Computed values

crystal, space group, system, functional, remark, result
Ba2ZrPbO6, "P4/mmm, #123", -, DFT (r2SCAN), doubtful, hole eff. mass (directional harmonic avg.) 1.588 m₀
reidite (ZrSiO4), I41/a, +1% biaxial strain in the (100) plane, DFT-PBEsol, -, "hole eff. mass (directional harmonic avg.) 1.429 m₀; strain energy E_s 2.117 meV per atom; average in-plane normal stress (+ tensile, − compressive) 3.755 GPa"
ordered CaSn0.5Ge0.5F4, "P4mm, #99", on the lattice of Sr2SnGeF8, DFT (LDA), doubtful, hole eff. mass (directional harmonic avg.) 6.223 m₀
SbI3Cl8, "P-1, #2", -, r2SCAN+D3(BJ)-ATM, doubtful, hole eff. mass (directional harmonic avg.) 3.567 m₀
InSbSe3, "R3m, #160", +0.75% biaxial strain in the (0001) plane, r2SCAN+D3(BJ), -, "hole eff. mass (directional harmonic avg.) 0.518 m₀; strain energy E_s 0.949 meV per atom; average in-plane normal stress (+ tensile, − compressive) 0.767 GPa"
ScInGa2O6, P-3m1, -, DFT (LDA), -, hole eff. mass (directional harmonic avg.) 2.109 m₀
TlSbZr2O6, "Amm2, #38", on the lattice of TlSbTi2O6, DFT-PBEsol, doubtful, hole eff. mass (directional harmonic avg.) 0.656 m₀
InGa2P2As, Imm2, -, revPBE, -, hole eff. mass (directional harmonic avg.) 0.090 m₀
MgMoO4, Cmcm, -, DFT-PBEsol, -, hole eff. mass (directional harmonic avg.) 1.354 m₀; isotropic shear modulus μ (Hill approximation) 40.93 GPa; polycrystalline Young's modulus (Hill) 100.6 GPa; ν (Hill average) 0.229; isotropic aggregate V_P 5.466 km s⁻¹
KTcO4, "I41/a, #88", at 3 GPa, DFT (r2SCAN), doubtful, hole eff. mass (directional harmonic avg.) 3.663 m₀
β-Pb3P2O8, R-3m, "+3% biaxial strain in the (11-20) plane, other dimensions held", rev-vdW-DF2, doubtful, hole eff. mass (directional harmonic avg.) 1.686 m₀
Sr2BN2Br, "R-3m, #166", -, DFT-PBE, doubtful, hole eff. mass (directional harmonic avg.) 3.394 m₀
PbMg5Se6, P3m1, -, DFT-PBE, doubtful, hole eff. mass (directional harmonic avg.) 2.475 m₀
ZrO2, "Pca21, #29", +2% biaxial strain in the (100) plane, mBJ, -, hole eff. mass (directional harmonic avg.) 2.056 m₀
ordered BaZr0.5Ti0.5O3, "P4/mmm, #123", +1% uniaxial strain along [001], DFT (r2SCAN), doubtful, hole eff. mass (directional harmonic avg.) 1.274 m₀
h-BN, "P63/mmc, #194", "-3% uniaxial strain along [11-20], other dimensions held", DFT-PBE, doubtful, hole eff. mass (directional harmonic avg.) 0.945 m₀